{"compound": "silver bismuth sulfide (AgBiS₂)", "space_group": "R-3m", "method": "r2SCAN shifted to the HSE06 gap + SOC", "n_o(589 nm)": 5.00, "index of refraction for c-polarized light (589 nm)": 5.33}
{"compound": "Sr₃InO", "space_group": "Pm-3m", "method": "r2SCAN+rVV10", "shear modulus G [GPa]": 30.1, "elastic modulus [GPa]": 73.7, "Poisson's ratio ν": 0.22, "mass density [g/cm3]": 4.71, "bulk modulus of elasticity [GPa]": 44.3, "universal elastic anisotropy index": 0.35}
{"compound": "SrCu₂SiS₄", "space_group": "I222", "method": "r2SCAN shifted to the HSE06 gap", "real part of the refractive index for E ∥ a at 589 nm": 2.60, "n (E ∥ b, λ = 589 nm)": 2.57, "index of refraction for c-polarized light (589 nm)": 2.51}
{"compound": "Y₂TiPt₄Al₃", "space_group": "P-4m2", "method": "r2SCAN", "mean atoms-in-molecules (AIM) basin volume for Y [Å3]": 15.6, "mean atoms-in-molecules (AIM) basin volume for Ti [Å3]": 10.7, "mean atoms-in-molecules (AIM) basin volume for Pt [Å3]": 30.4, "mean atoms-in-molecules (AIM) basin volume for Al [Å3]": 7.1}